DFT results

We ran HSE06-D3(BJ)//r²SCAN+rVV10 on the etch step (*NH)SiF(CH3)2 + HF(g) + H2O(g) → *NH2 + H2O(g) + SiF2(CH3)2(g) (HF breaking the last Si-N back bond, with H2O as the proton's relay) on α-cristobalite SiO2(101) with 4.9 single silanols per nm² (1.63 nm² cell) (remark: not checked against measurements) and found that its coadsorption energy E_coads of both reactant molecules (negative = bound) is -1.33 eV, its ΣE(isolated products) − ΣE(isolated reactants) is -0.44 eV, its final-state energy relative to the separated reactants (products still adsorbed) is -1.39 eV and its ΔE for desorbing both volatile reaction products is 0.95 eV. We ran rev-vdW-DF2//r²SCAN+rVV10 on the etch step (*N)2(*NH)TiF + HF(g) + H2O(g) → (*N)2TiF2···*NH2 + H2O(g) (HF adding across the Ti-N back bond (to *NH), with H2O as the proton's relay; Ti in place of the reacting Si atom) on NH2/NH-terminated β-Si3N4(0001) (6.0 NH2/nm², 6.0 NH/nm²) (1.50 nm² slab model) (remark: not checked against measurements) and found that its coadsorption energy E_coads of both reactant molecules (negative = bound) is -1.39 eV.